First-principles data

According to RPBE ΔSCF on r2SCAN+rVV10 geometries, a surface Ta atom (bonded to H and 10 Ta; level with the adsorbate-free surface's top heavy atom; one of 3 alike) beside reacted GeH4 (split into GeH (on Ta) and 3 × H (on Ta)) on bare Ta(110) slab (adsorbate coverage of 0.81 per nm²) (remark: its lab check passed, but had no case like this; other products may be lower) has a BE(Ta 4f7/2) relative to the Fermi edge with single-line experimental calibration of 21.86 eV and a Ta 4f7/2 CLS relative to the substrate component of 0.29 eV. According to r2SCAN ΔSCF on r2SCAN+rVV10 geometries, a surface Ta atom (bonded to 5 N, and to S of the adsorbate; 0.6 Å below the adsorbate-free surface's top heavy atom) beside intact adsorbed BuSH on bare, distorted (100) surface of cubic TaN (adsorbate coverage of 0.65 per nm²) (remark: its lab check passed, but had no case like this; the thin slab distorts; the surface is metastable, as it has a lower form; the slab is probably too thin, so it may be 0.4 eV off; its calibration, in a metal, may not carry over) has a BE(Ta 4f7/2) relative to the Fermi edge with single-line experimental calibration of 23.83 eV.